Compound & Space group & System & Functional & Remark & Result \\
\hline
2H-tungsten diselenide & - & sulfur at the selenium position, chemical potentials referenced to the elemental phases & HSE & not checked against measurements & energy of defect formation with the Fermi level at the gap centre -0.39 eV; ground-state defect charge for E$_F$ − E$_V$ = E$_g$/2 0.00 e; defect formation energy at the valence band maximum (q = 0) -0.39 eV \\
clean (0001) surface of ruthenium & - & reaction HfI4 → HfI3* + I* at a full inhibitor layer of acetylacetone (enol) (bound by Hacac → C5H7O2* + ½ H2; 2.5 per nm²), less one molecule per cell,, supercell area of 1.57 nm² & rev-vdW-DF2//r2SCAN+rVV10 & not checked against measurements; the inhibitors move aside, over an unknown barrier & ΔE, separated reactants → adsorbed products -3.45 eV \\
gas-phase dissociative ionization e⁻ + GeH3(OSiMe3) → GeH2(OSiMe3) + H⁺ + 2 e⁻ & - & - & ωB97M-V//ωB97X-D3(BJ) & not checked against measurements & thermochemical reaction threshold ΔE(0 K) 16.94 eV \\
amorphous oxide with a metal composition of In:Ga:Zn = 1:3:2 & - & O atom (neighbours Ga at 1.90 Å (which has 5 O), Ga at 1.94 Å (4 O), Zn at 2.18 Å (4 O), In at 2.25 Å (5 O); 1.91 Å from the defect) at an O vacancy (charge +2; the missing O was bonded to 3 Ga; nearest metals Ga at 1.9 Å, Ga at 1.9 Å, Ga at 2.4 Å, Zn at 2.7 Å and Zn at 3.1 Å) & LAK with a full core hole on r2SCAN geometries & such values missed their lab check; a learned potential made the glass & defect-induced shift of the same atom's O K-edge onset 0.75 eV; O K-edge XAS spectral centroid relative to that of the same atom in the absence of the defect -0.04 eV \\
a-InZnO (In:Zn = 1:5) & - & Zn atom (bonded to 4 O; 3.65 Å from the defect) at an O vacancy holding two H (charge 0; as two H on metals; the missing O was bonded to 3 In; nearest metals In at 2.0 Å, In at 2.3 Å, In at 2.8 Å, Zn at 3.5 Å and Zn at 3.6 Å) & r²SCAN & such values missed their lab check; a learned potential made the glass & QCC C_Q for Zn-67 25.1 MHz; asymmetry parameter of the nuclear quadrupole interaction 0.56 \\
gas-phase dissociation (SiMe2OMe)2O⁺ (rearranged) → CH3Si(O)(CH3)OSi(CH3)2OCH3⁺ (rearranged) + CH3 & - & parent molecule: 1,3-dimethoxytetramethyldisiloxane & ωB97M-V//ωB97X-D3(BJ) & not checked against measurements & fragmentation energy at 0 K 0.25 eV \\
HfZrO4 & Pc & Fe on Hf's site, polar orthorhombic phase, Hf and Zr in alternate (001) planes, charge 0, spin 3, about C1 symmetry, nucleus: O with 1 Fe at 2.08 Å, 2 Zr at 2.11 to 2.24 Å and 1 Hf at 2.23 Å, 2.08 Å from the atom with the most spin & r2SCAN on HSE06 geometries & a lower, rearranged state exists & ¹⁷O NQCC -1.42 MHz; Voronoi spin population of the atom 0.116 electrons \\
amorphous InGaZnO$_4$ with 6.9 OH groups/nm² & - & Zr atom (in Cl2HOZr; bonded to O and 2 Cl, and to 2 O of the surface) of the adsorbed product of the step O-ZrCl3* + H2O → O-ZrCl2(OH)* + HCl (earlier: ZrCl4 binds at O-H and loses Cl as HCl), adsorbed at a surface density of 0.86 × 10¹⁴ per cm² & HSE06 ΔSCF on r2SCAN+rVV10 geometries & not checked against measurements; one small patch, and a learned potential made the glass; the surface is metastable, as it has a lower form; the product may have lower forms; less sure for a transition metal in a compound & ΔE$_B$(Zr 3d5/2) relative to Zr bound to 4 Cl in ZrCl$_4$(g) -2.98 eV \\
Mo(110)-(2×1) with 0.5 ML of O in threefold hollow sites & - & N atom (in C6H18HfN3; bonded to 2 C and Hf, and to Mo of the surface) of reacted Hf(NMe2)4 (split into C6H18HfN3 (on Mo and O) and C2H6N (on Mo)), adsorbed at a surface density of 0.89 × 10¹⁴ per cm² & RPBE ΔSCF on r2SCAN+rVV10 geometries & its lab check passed, but had no case like this; other products may be lower & N 1s BE (vs. E$_F$, one-point calibration to experiment) 398.28 eV \\
NbPd$_2$ & Immm & Fuchs–Sondheimer p = 0, no grain-boundary scattering, averaged over orientations & PBEsol + a Boltzmann size-effect model & not checked against measurements; its bulk resistivity comes from a calculation that missed its lab check & ρ(295 K) of a square wire, w = h = 5 nm 33.0 uOhm cm; ρ(295 K) of a square wire, w = h = 10 nm 22.5 uOhm cm; ρ(295 K) of a square wire, w = h = 20 nm 17.3 uOhm cm; ρ(295 K) of a square wire, w = h = 50 nm 14.3 uOhm cm \\
a-Si$_3$N$_4$ slab terminated by NH$_2$ (4.3 nm⁻²) and NH (4.3 nm⁻²) & - & reaction Mo(MeCp)(CO)2(NO) → Mo(MeCp)(CO)(NO)* + CO (Mo(MeCp)(CO)2(NO) = dicarbonyl(methylcyclopentadienyl)(nitrosyl)molybdenum), surface cell area 1.16 nm², p = 10 Pa & transition-state theory on HSE06-D3(BJ)//r2SCAN+rVV10 & not checked against measurements; its edge-sharing tetrahedra may be unusually reactive; one patch of a glass that a learned potential made; the slab has a lower form & Arrhenius activation energy of the gaseous product's desorption step, 250 °C 0.11 eV; decadic logarithm of the rate constant for release of the gaseous product from the surface in s⁻¹ at 250 °C 12.8 \\
Si-O hydrolysis step in acidic wet etching of SiO$_2$ (modeled by the Si(OH)$_3$-OSi(OH)$_3$ cluster) with aqueous H$_3$O⁺ & - & associative attack at 1 molar etchant, with 2 more water molecules included explicitly & LC-ωPBE-D3(BJ)/SMD//B3LYP-D4 & this method missed its lab check; in ωB97M-V/SMD it lies below a neighboring minimum, so is no barrier from that side; probably too high, as the hydronium must stay beside the bond & ΔG‡(TS1) vs. separated reactants (Si–O formation + H transfer, 25 °C) 78.4 kJ mol⁻¹ \\